We ran AMSET without the carriers' screening of phonons (r2SCAN's bands fitted to HSE06's, with spin-orbit coupling) on NaInS2 (R-3m) and found that its ratio of POP to total scattering rate for electrons in the pristine crystal at T = 900 K is 98 %, its n-type power factor anisotropy at 900 K (AMSET, best-axis peak over worst-axis value at the same doping) is 2.1, its AMSET-calculated best-axis power factor (PF) at 900 K, maximized over electron concentration is 12.2 μW/(cm K²), its electrical conductivity at an electron concentration of 10¹⁹ cm⁻³ and 900 K (AMSET) is 15 S/cm and its AMSET carrier mobility at an n-type doping level of 10¹⁹ cm⁻³ and T = 900 K is 9 cm² V⁻¹ s⁻¹.
We ran anisotropic Eliashberg theory in r2SCAN on ZrTaC2 (P4/mmm, no. 123) and found that its r2SCAN superconducting critical temperature from the anisotropic Eliashberg equations is 7.1 K.
We ran r2SCAN+rVV10 on a (001)-oriented SnS2 surface (P21/c, no. 14) and found that its surface formation energy is 0.09 J m-2.
When FeZrSbO6 (P312, no. 149) is calculated with r2SCAN, the ΔHf is -2.27 eV/atom.
We ran Boltzmann transport with scattering in proportion to the density of states (r2SCAN's bands fitted to HSE06's, with spin-orbit coupling) on Cs2Cu2TiSe4 (P42/mcm, no. 132) and found that its S (n-type, 10²¹ cm⁻³, 600 K, 1/τ ∝ DOS) is 31 uV/K and its p-type Seebeck coefficient S (p = 10²¹ cm⁻³, T = 600 K, τ⁻¹ ∝ DOS) is 109 uV/K.
We ran r2SCAN on Ti5Mn7 (P-3m1, no. 164) (without spin polarization) and found that its V/N is 12.9 Å³ per atom.
In experiments on Mg3(PO4)2 (P21/c), the density is 2.76 g/cm³ (farringtonite). When farringtonite Mg3(PO4)2 (P21/c, no. 14) is calculated with HSE06, the computed minimum direct energy gap is 7.12 eV, the ρ is 2.73 g/cc and the signed distance to the hull of all other phases (positive above) is -69 meV per atom.
We ran r2SCAN+rVV10 on YB (R-3m) and found that its ΔHf is -0.43 eV/atom.
We ran Boltzmann equation in r2SCAN+rVV10, with Hg's mass set to 66 on HgGa4As4Se (R3m, no. 160) (temperature: 300, mass of: Hg, mass: 66.0) and found that its directionally averaged κL at room temperature from the r2SCAN phonon BTE with one element's mass altered is 3.52 W m⁻¹ K⁻¹, its maximum directional κL at room temperature from the r2SCAN phonon Boltzmann transport equation with one element's mass modified is 4.44 W m⁻¹ K⁻¹, its lowest directional κL at room temperature (r2SCAN, phonon BTE, mass of one element altered) is 1.70 W m⁻¹ K⁻¹, its ratio of κph along the most conductive direction to that along the least conductive at room temperature with one element assigned a different mass (Boltzmann transport, r²SCAN meta-GGA) is 2.61, its direction-averaged κL at room temperature without isotope scattering (r2SCAN phonon BTE, modified atomic mass for one element) is 3.56 W m⁻¹ K⁻¹ and its mean phonon Γ/ω at room temperature (r2SCAN BTE, atomic mass of one species altered) is 4.74 %.
When Li2Pd3Au7 (Fmmm) is calculated with isotropic Eliashberg theory in r2SCAN, the superconducting critical temperature Tc from the isotropic Eliashberg equations is 0.0 K.
When ordered Ga0.5Al0.5N (P3m1, no. 156) (bands: hse06, direction: fastest, kelvin: 300, field: 100, length: 50) is calculated with ensemble Monte Carlo (on r2SCAN's valleys corrected by HSE06), the peak electron drift velocity is 2.84 10⁷ cm/s, the field required for 90% of maximum electron velocity is 200 kV/cm, the threshold field Eth for peak electron velocity is 290 kV/cm, the percentage fall in electron velocity from its maximum on doubling the field is 32 %, the electron drift velocity vd at E = 100 kV/cm is 2.06 10⁷ cm/s and the mean electron energy ⟨E⟩ (F = 100 kV/cm) is 0.085 eV.
When BaSi7P10 (P1, no. 1) is calculated with r2SCAN+rVV10, the magnetization M is 0.00 μB per atom.
When a (10-10)-oriented P2-NaCoO2 surface (without spin polarization) is calculated with r2SCAN+U, the IP is 3.79 eV.
We ran HSE06 on Ho3NTe3 (Pnma, no. 62) (remark: 4f moments left out) and found that its magnetization M is 0.00 μB per atom.
When LiNiMnO4 (Imma, no. 74) (temperature: 300) is calculated with Boltzmann equation in the hybrid HSE06 (remark: without scattering by spins, k-mesh untested), the average κL at room temperature (HSE06, BTE) is 24.68 W m⁻¹ K⁻¹, the HSE06-BTE phonon thermal conductivity at room temperature, minimised over all directions is 19.99 W m⁻¹ K⁻¹ and the lattice thermal conductivity anisotropy ratio κ_max/κ_min at room temperature (BTE, HSE06) is 1.36.
When ordered CdSe0.25S0.75 (Pmn21, no. 31) is calculated with HSE06, the computed minimum direct energy gap is 2.01 eV.
When SrYCuS3 (Pnma) is calculated with r2SCAN+rVV10, the ΔHf is -1.97 eV/atom.
We ran r2SCAN on NdCuSb2 (P4/nmm, no. 129) and found that its shear modulus is 32 GPa and its Young's modulus is 84 GPa.
When ScGaO3 (C2/m, no. 12) (gap: HSE06, wavelength: 589, thickness: 500) is calculated with r2SCAN, the computed EP at the smallest direct gap is 1.77 eV.
When YGaTeO6 (P-31c, no. 163) is calculated with HSE06, the magnetization M is 0.00 μB per atom.
When Sr(OH)2 (Pnma) is calculated with HSE06+D3, the computed E_gap is 6.07 eV.
We ran r2SCAN on CuCdAuSiSe4 (I-4, no. 82) and found that its ΔHf is -0.38 eV/atom.
We ran r2SCAN on a (100)-oriented perovskite GdInO3 surface and found that its surface formation energy is 1.32 J m-2.
We ran r2SCAN on a (111)-oriented C1b MnCoSb surface and found that its surface formation energy is 1.37 J m-2.
We ran r2SCAN on the (103) surface of PrAg2Si2 (I4/mmm) and found that its surface formation energy is 1.18 J m-2.
We ran DD-r2SCANH on scheelite-type ScVO4 (I41/a) and found that its DD-r²SCANH direct–fundamental gap difference Eg,dir − Eg is 0.00 eV.
When a (0001)-oriented LaHI2 surface (P63/mmc, no. 194) is calculated with r2SCAN+rVV10, the IP is 6.68 eV.
We ran r2SCAN on a (111)-oriented Gd3MgO surface (Pm-3m, no. 221) and found that its surface formation energy is 0.90 J m-2.
When the (11-20) surface of Ti5CuBi3 (P63/mcm) is calculated with r2SCAN, the surface formation energy is 1.17 J m-2.
When ZrPd7 (P4/mmm) is calculated with r2SCAN, the ρ is 11.21 g/cc, the signed distance to the hull of all other phases (positive above) is 26 meV per atom, the cohesive energy is 4.76 eV/atom and the electronic density of states at the Fermi level N(EF) is 0.85 per eV per atom.
We ran Boltzmann equation in r2SCAN on CuHgInTe3 (C2221, no. 20) (temperature: 300) and found that its average relative linewidth ⟨Γ/ω⟩ at room temperature from the r2SCAN phonon Boltzmann equation is 3.25 % and its coherence fraction κC/(κP + κC) at room temperature from r2SCAN BTE calculations is 5.84 %.
When BiTeSe (C2/m) is calculated with r2SCAN, the ΔHf is -0.28 eV/atom.